[r2SCAN] Ca2PtO4 (Pbam), (110) surface: surface formation energy = 1.2 J m-2
[Meep, on r2SCAN+rVV10 with the gap of HSE06] rhombohedral Bi2Se3: wire grid polarizer contrast ratio at 193 nm = 4.6 dB, 193 nm transmittance as a wire-grid polarizer = 19 %
[r2SCAN with independent particles and HSE06's gap, at long wavelengths] CaSn2O3 (Pnma): independent-particle birefringence Δn in the long-wavelength limit = 0.059, n(0) (IPA) = 2.24
[r2SCAN] LiBa2Sn6 (Cmmm, orthorhombic): mass density = 5.74 g/cc, signed distance to the hull of all other phases (positive above) = 132 meV per atom, cohesion energy = 3.21 eV atom⁻¹, DOS at the Fermi level = 0.51 per eV per atom